{"compound": "cubic CaF₂", "system": "C_F defect, in the growth that favours it most, with chemical potentials relative to the elements of 0 eV for C and -6.02 eV for F", "method": "r2SCAN with HSE06 band edges", "remark": "not checked against measurements", "defect formation energy ΔH_D,q (q = +2, E_F = E_V) [eV]": -3.33, "defect formation energy ΔH_D,q (q = +1, E_F = E_V) [eV]": 0.45, "defect formation energy ΔH_D,q (q = -1, E_F = E_V) [eV]": 11.99, "defect formation energy ΔH_D,q (q = -2, E_F = E_V) [eV]": 20.24}
{"compound": "decomposition of SiH₄* to SiH₃* + H* on Ni/Si-terminated NiSi(111) preloaded with 1.9 (EtCp)/nm²", "system": "1.54 nm² cell", "method": "harmonic transition-state theory on rev-vdW-DF2", "remark": "this method missed its lab check on clean surfaces' barriers; the saddle has no imaginary mode on a rigid slab", "log10 of the site-normalized backward rate constant in s⁻¹ at unit coverages, 300 °C": 1.1, "log₁₀ of the reaction probability per gas-surface collision at 300 °C, without blocking by the layer": -1.7}